[r2SCAN+rVV10 with HSE06 band edges] PdCoO₂ (011̄5)/Bi₁₂SiO₂₀ (100) Schottky contact (remark: this method failed a lab check: a barrier's change between two metals on one substrate): n-type Schottky barrier height = 1.02 eV